Calculated properties

With DFT (PBEsol), we obtain for ordered Hf0.25Ti0.75O2 in P2/m, No. 10 ((001) in-plane biaxial strain of -1%) a distance from Hf to its farthest first-shell neighbor of 2.083 Å and an out-of-plane strain normal to (001) of 1.257 %.
Calculations on hafnium platinum sulfide (HfPtS4) in P2/m, No. 10 ((100) in-plane biaxial strain of -3.6%) with rev-vdW-DF2 yield a distance from Hf to its farthest first-shell neighbor of 2.517 Å and an out-of-plane strain normal to (100) of 3.139 %.
With r2SCAN meta-GGA, we obtain for Hf6CN3 in Pm, No. 6 ((100) in-plane biaxial strain of -1.5%) a distance from Hf to its farthest first-shell neighbor of 2.296 Å and an out-of-plane strain normal to (100) of 0.691 %.
With DFT (PBEsol), we obtain for ordered Hf0.5Ti0.5O2 in Pc, No. 7 ((001) in-plane biaxial strain of -0.8%) a distance from Hf to its farthest first-shell neighbor of 2.243 Å and an out-of-plane strain normal to (001) of 0.775 %.
Calculations on HfZrTa2Te8 in P2/m (-1.2% uniaxial strain along [010]) with r2SCAN+D3(BJ) yield a distance from Hf to its farthest first-shell neighbor of 2.857 Å and an average transverse strain of 0.288 %.
Calculations on hafnium vanadium oxide (HfVO4) in Pmc2_1, No. 26 (uniaxially strained by -0.5% along [001]) with DFT-LDA yield a distance from Hf to its farthest first-shell neighbor of 2.090 Å.
Calculations on hafnium titanium silicide (Hf4Ti4Si5) in Cmmm, No. 65 with DFT (PBE) yield a distance from Hf to its farthest first-shell neighbor of 3.223 Å.
With DFT (PBEsol), we obtain for HfO2 in Pca21 (-1.6% uniaxial strain along [010]) a distance from Hf to its farthest first-shell neighbor of 2.211 Å and an average transverse strain of 0.462 %.
With DFT (PBEsol), we obtain for ordered Hf0.5Zr0.5NbN2 in P2/m, No. 10 ((001) in-plane biaxial strain of -0.8%) a distance from Hf to its farthest first-shell neighbor of 2.203 Å and an out-of-plane strain normal to (001) of 0.809 %.
With PBE+D3(BJ), we obtain for HfGeTe4 in Cmc2_1, No. 36 ((010) in-plane biaxial strain of +1.5%) a distance from Hf to its farthest first-shell neighbor of 3.020 Å and an out-of-plane strain normal to (010) of -1.308 %.